Simulation summary

Crystal, Space group, Functional, D_calc [g/cc], Signed distance to the hull of all other phases (positive above) [meV/atom], Cohesive energy [eV/atom], N(EF) [per eV per atom]
VFeAl, Imma, r²SCAN, 5.47, 150, 4.44, 0.66